Calculated properties

At the r2SCAN meta-GGA level, a Ga atom (bonded to 4 O at 1.81 to 1.88 Å) (the 3rd highest in coupling of 4 such) in low-density a-InGaZnO₄ model with ρ = 5.24 g·cm⁻³ (defect-free, melt-quenched sample 3) (remark: such values missed their lab check; a learned potential made the glass) shows a ⁷¹Ga quadrupole coupling C_Q (eQV_zz/h) of -11.8 MHz and an asymmetry parameter η of the electric field gradient tensor of 0.82.
According to LAK on r2SCAN geometries, a Ga atom (bonded to 4 O; to 5 O without the defect; 2.27 Å from the defect) at an O vacancy holding two H (charge +2; as one H on metal and a hydroxyl; the missing O was bonded to 1 In and 2 Ga; nearest metals In at 2.0 Å, Ga at 2.2 Å, Ga at 2.2 Å, Ga at 3.2 Å and In at 3.3 Å) in amorphous indium-gallium oxide (1:1 In:Ga) (remark: such values missed their lab check; a learned potential made the glass; the structure isn't a minimum in HSE06) has a ⁷¹Ga quadrupole coupling C_Q (eQV_zz/h) of 18.6 MHz.
According to r2SCAN meta-GGA, a Ga atom (bonded to 5 O; 2.99 Å from the defect) at an O vacancy holding one H (charge -1; as H on metal; the missing O was bonded to 3 Ga; nearest metals Ga at 1.3 Å, Ga at 1.6 Å, Ga at 2.6 Å, Ga at 3.5 Å and Ga at 3.5 Å) in amorphous form of Ga₂O₃ (remark: such values missed their lab check; a learned potential made the glass; metals trap two of the electrons, and in HSE06 such forms are almost never as stable as charge +1) has a ⁷¹Ga quadrupole coupling C_Q (eQV_zz/h) of 36.0 MHz and an asymmetry parameter η of the electric field gradient tensor of 0.38.
According to LAK on r2SCAN geometries, a Ga atom (bonded to 4 O; 2.73 Å from the defect) at interstitial H (charge +1; as a hydroxyl; nearest metals Ga at 2.4 Å, Ga at 2.5 Å, Ga at 2.5 Å, Ga at 2.7 Å and In at 3.2 Å) in amorphous 1:3:2 indium-gallium-zinc oxide (remark: such values missed their lab check; a learned potential made the glass) has a ⁷¹Ga quadrupole coupling C_Q (eQV_zz/h) of 18.3 MHz.
According to r2SCAN meta-GGA, a Ga atom (bonded to 4 O; 3.68 Å from the defect) at an O vacancy (charge +2; the missing O was bonded to 1 Ga and 2 Zn; nearest metals Ga at 1.8 Å, Zn at 2.1 Å, Zn at 2.2 Å, Ga at 3.2 Å and Zn at 3.5 Å) in amorphous gallium-zinc oxide (1:1 Ga:Zn) (remark: such values missed their lab check; a learned potential made the glass) has a ⁷¹Ga quadrupole coupling C_Q (eQV_zz/h) of -20.9 MHz and an asymmetry parameter η of the electric field gradient tensor of 0.71.
At the LAK on r2SCAN geometries level, a Ga atom (bonded to 4 O; 3.76 Å from the defect) at interstitial H (charge -1; as a hydroxyl; nearest metals In at 2.5 Å, In at 2.6 Å, In at 2.6 Å, Ga at 2.9 Å and In at 3.0 Å) in amorphous 1:2:1 indium-gallium-zinc oxide (remark: such values missed their lab check; a learned potential made the glass; it may ionize in a larger cell; metals trap two of the electrons, and in HSE06 such forms are almost never as stable as charge +1; includes a lasting rearrangement of the glass) shows a ⁷¹Ga quadrupole coupling C_Q (eQV_zz/h) of -12.1 MHz.
At the LAK on r2SCAN geometries level, a Ga atom (bonded to 5 O; to 4 O without the defect; 2.47 Å from the defect) at interstitial H (charge -1; as a hydroxyl; nearest metals Ga at 2.4 Å, Ga at 2.5 Å, In at 2.6 Å, Ga at 2.7 Å and In at 2.9 Å) in amorphous 1:4:1 indium-gallium-zinc oxide (remark: such values missed their lab check; a learned potential made the glass; metals trap two of the electrons, and in HSE06 such forms are almost never as stable as charge +1; includes a lasting rearrangement of the glass) shows a ⁷¹Ga quadrupole coupling C_Q (eQV_zz/h) of -26.3 MHz.
At the HSE06 on r2SCAN geometries level, a Ga atom (bonded to 5 O at 1.88 to 2.16 Å) in amorphous In-Ga-Zn oxide (In:Ga:Zn = 3:2:1) (defect-free, quenched sample 1) (remark: such values missed their lab check; a learned potential made the glass) shows a ⁷¹Ga quadrupole coupling C_Q (eQV_zz/h) of -15.2 MHz.
At the r2SCAN with semicore states level, a Ga atom (bonded to 5 O at 1.86 to 2.14 Å) in amorphous 5:1:6 indium-gallium-zinc oxide (defect-free, melt-quenched sample 2) (remark: such values missed their lab check; a learned potential made the glass) shows a ⁷¹Ga quadrupole coupling C_Q (eQV_zz/h) of -24.9 MHz.
According to LAK on r2SCAN geometries, a Ga atom (bonded to 4 O; 3.81 Å from the defect) at an O vacancy (charge 0; the missing O was bonded to 2 Ga and 1 Zn; nearest metals Ga at 1.4 Å, Ga at 1.5 Å, Zn at 2.1 Å, Ga at 2.8 Å and Ga at 3.7 Å) in amorphous 2:1:1 indium-gallium-zinc oxide (remark: such values missed their lab check; a learned potential made the glass) has a ⁷¹Ga quadrupole coupling C_Q (eQV_zz/h) of 17.9 MHz.
At the HSE06 on r2SCAN geometries level, a Ga atom (bonded to 4 O; 2.07 Å from the defect) at an O vacancy (charge +2; the missing O was bonded to 1 Ga and 3 Zn; nearest metals Ga at 2.1 Å, Zn at 2.4 Å, Zn at 2.4 Å, Zn at 2.6 Å and Zn at 2.9 Å) in amorphous 1:3:6 indium-gallium-zinc oxide (remark: such values missed their lab check; a learned potential made the glass; includes a lasting rearrangement of the glass) shows a ⁷¹Ga quadrupole coupling C_Q (eQV_zz/h) of 20.7 MHz.